Calculated properties

Compound, Space group, System, Functional, Calculated band-gap energy [eV], observed
zinc-blende BeSe, F-43m, -, PBEsol+SOC, 2.36, band gap 4.0 eV
HfNi₂B₂, I4/mmm, -, r2SCAN, 0.00, -
Ti3GaO6, R3, -, PBEsol+DMFT, 0.00, -
(112̄0)-oriented Hf₄ZnInC₂ surface, P6̄m2, slab thickness = 8.2 Å, PBEsol, 0.00, -
(010)-oriented Sc₃Zn₄Al₂ surface, C2/m, slab thickness = 8.6 Å, r2SCAN, 0.00, -
(010)-oriented ordered Hf₀.₅Zr₀.₅N surface, C2/m, slab thickness = 4.7 Å, r2SCAN, 0.00, -
FePdSb₄, P2₁/c, -, HISS, 0.00, -
ordered In₀.₅Al₀.₅Se, C2/c, -, HISS, 0.97, -